Simulation summary

Compound & Space group & Case & Functional & Remark & Formation enthalpy [eV atom⁻¹] & lab value \\
\hline
beta1-Cu3Al & Fm-3m & - & DFT (PBE) & - & -0.17 & Cu3Al (phase not stated): formation enthalpy = -16.8 kcal/mol (298 K) \\
RuCuAl4 intermetallic & R-3m & - & vdW-DF2 & doubtful: it includes the strain energy of another functional's geometry & -0.31 & - \\
InPN2 & P3m1 & sheet, 1 layer & PET-MAD-S 1.6 (machine-learned potential) & doubtful: it includes the strain energy of another functional's geometry & 0.27 & - \\
tin oxide (SnO2) & P3221 & - & DFT (PBEsol) & - & -1.38 & SnO2 (rutile, P42/mnm): formation enthalpy = -138.8 kcal/mol \\